Computed values

At the rMS-RPBEl level, the neutral oxygen vacancy (site 3 of 3) in SrPdPO5 (C2/c) (32-atom host supercell) shows a density of electronic states g(E) within roughly 0.4 eV on either side of the Fermi level of 0.294 states/eV per atom.
According to GGA-PBEsol, La3RhAl3Ge2 (P-62m) has a heat of formation of -0.8 eV per atom.
At the vdW-DF level, ordered LaAl0.5In0.5Se2 (Pm) (remark: doubtful: it includes the strain energy of another functional's geometry) shows a mixing enthalpy with respect to Pmc21 LaInSe2 and Pmc21 LaAlSe2 of 10.67 meV per atom.
According to GGA-PBEsol, ordered In0.6Ga0.4As0.2Sb0.8 (Cm) has a θD from elastic constants of 223.4 K.